Calculated properties

We ran ωB97M-V/SMD//B3LYP-D4 on the second intermediate in the aqueous cleavage of the Si-N bond of SiCl(OH)2-NHSiH3 (a cluster model of nitride with leftover Cl) by F⁻ with NH4⁺ (3 further explicit waters, etchant at 1 mol/L, its parts already together, associative path; at this point: adduct) and found that its Si-N Wiberg bond order (bond to the leaving group) is 0.45, its q_IAO(central Si) is 1.79 e, its IAO charge q(N) of the leaving atom is -0.94 e and its Wiberg bond index of the newly formed Si–F bond is 0.58.